Simulation summary

- gaseous ZnI2⁻, doublet, anion of: zinc diiodide: ωB97X-D3(BJ) Hirshfeld charge on Zn 0.01 e, Hirshfeld charge on each I atom -0.51 e, integrated spin density on the Zn atom (Hirshfeld partitioning) 0.71, Hirshfeld ρs per I atom 0.14
- non-crystalline In–Ga–Zn oxide with [In]:[Ga]:[Zn] = 4:1:1, In atom (bonded to 6 O; 3.60 Å from the defect) at interstitial H (charge -1; as H on metal; nearest metals In at 1.7 Å, In at 2.1 Å, In at 3.1 Å, Ga at 3.2 Å and Ga at 3.4 Å): r2SCAN meta-GGA (remark: not checked against measurements; a learned potential made the glass; usually not the lowest form at this charge; without the cell's charged background, about 0.2 eV higher per unit of positive charge; with the core hole its sign may differ) initial-state In 1s core-level shift (CLS) from the mean In binding energy in the defect-free film 0.10 eV, initial-state In 1s core-level binding energy shift relative to the same atom in the defect-free structure -0.05 eV
- reaction Al(C2H5)(Cp)* → Al(C2H5)* + (Cp)* on Al-terminated γ-TiAl(110): r²SCAN+rVV10//rev-vdW-DF2 (remark: the same calculation in rev-vdW-DF2 missed its lab check; no saddle was found on the path; the slab's lower magnetic state isn't used) ΔE_max of the proposed path vs. adsorbed reactant 0.16 eV
- the gas-phase dissociative electron attachment e⁻ + CFClBr → CFCl + Br⁻: B2GP-PLYP-D3(BJ)//ωB97X-D3(BJ) (remark: not checked against measurements) thermochemical threshold at 0 K -1.33 eV